formula, system, theory, shortest O-Ir bond length between adsorbate and surface [Å], shortest C-Ir bond length between adsorbate and surface [Å], largest change in C-O bond length on adsorption [Å], largest change in C-C bond length on adsorption [Å], largest change in C-F bond length on adsorption [Å]
hexafluoroacetylacetone (enol) adsorbed on bare Ir(111), "adsorbed as the whole molecule, 0.98 per square nanometre", r2SCAN+rVV10, 2.04, 2.12, 0.158, 0.076, 0.014